DFT results

TaZr5Sb2 (C2/c, monoclinic), neutral antimony-on-tantalum antisite defect (Sb_Ta), 32-atom cell / DFT-r2SCAN / average outward relaxation of the first-neighbor shell around the defect: 0.052 Å / largest displacement magnitude among host-lattice atoms: 0.064 Å
CuPdPt2Sc4 (R-3m, rhombohedral), neutral palladium vacancy (V_Pd), 32-atom cell / DFT-r2SCAN / average outward relaxation of the first-neighbor shell around the defect: -0.045 Å / largest displacement magnitude among host-lattice atoms: 0.046 Å
Hf2Se3 (P2_1/m, monoclinic), neutral selenium vacancy (V_Se) (5-fold site), 30-atom cell / DFT-r2SCAN / average outward relaxation of the first-neighbor shell around the defect: -0.034 Å / largest displacement magnitude among host-lattice atoms: 0.125 Å
Pt5Pd (P4/mmm), neutral Pt vacancy (site 3 of 3), 24-atom cell / DFT-r2SCAN / average outward relaxation of the first-neighbor shell around the defect: -0.041 Å / largest displacement magnitude among host-lattice atoms: 0.071 Å